DFT results

We ran HSE06 hybrid DFT on L10 TiGa (crystal structure from r2SCAN) and found that its ballistic conductance per unit area across the (001) plane is 0.582 ×10¹⁵ S/m², its ballistic conductance per unit area across the (100) plane is 0.731 ×10¹⁵ S/m², its ballistic conductance per unit area across the (110) plane is 0.809 ×10¹⁵ S/m², its ballistic conductance per unit area across the (101) plane is 0.718 ×10¹⁵ S/m² and its ballistic conductance per unit area across the (111) plane is 0.797 ×10¹⁵ S/m².